crystal & symmetry & method & electron effective mass [m_e] & measured \\
\hline
In2TaCl6 & I4/mmm & r2SCAN+rVV10 & 1.80 & - \\
RbNpVO6 & C2 & DFT-r2SCAN & 5.50 & - \\
FeOF & P2$_{1}$/c, #14 & r2SCAN+U & 6.10 & - \\
ZnP$_{2}$ & Pna2$_{1}$, #33 & DFT-r2SCAN & 0.56 & - \\
TiBO$_{3}$ & C2/c, #15 & r2SCAN+U & 4.20 & - \\
KPb2ScCl8 & P2/m & r2SCAN+rVV10 & 1.30 & - \\
NiZnF$_{4}$ & P$\bar{1}$, #2 & r2SCAN+U & 0.70 & - \\
ScCuBaTe$_{3}$ & P2$_{1}$/m, #11 & r2SCAN+rVV10 & 0.54 & - \\
GaCuF$_{5}$ & Immm, #71 & DFT-r2SCAN & 9.90 & - \\
CdC5ONH5Cl2 & C2/c & r2SCAN+rVV10 & 4.40 & - \\
PuSr$_{2}$CsO$_{5}$ & Immm, #71 & DFT-r2SCAN & 38.00 & - \\
AST zeolite SiO2 & Fm-3m & DFT-r2SCAN & 0.71 & SiO2 (amorphous): electron mass 0.5 m_e (film, tunnelling effective mass, thermally grown thin oxide, Fowler-Nordheim tunnelling) \\
C$_{21}$H$_{30}$AuF$_{6}$Sb & R3, #146 & r2SCAN+rVV10 & 3.10 & - \\
ZnMg$_{2}$SrF$_{8}$ & Cmmm, #65 & DFT-r2SCAN & 0.55 & - \\
Rb2Si2O5 & C2/c & DFT-r2SCAN & 0.48 & - \\
Li3TlCl6 & R3 & DFT-r2SCAN & 1.50 & - \\